1. calcium magnesium titanium oxide (CaMgTi4O8) in Amm2, no. 38: DFT (LDA) (remark: doubtful: it includes the strain energy of another functional's geometry) energy relative to the composition-weighted average of CaTi2O4 and MgTi2O4 in their Cmcm forms 9.872 meV/atom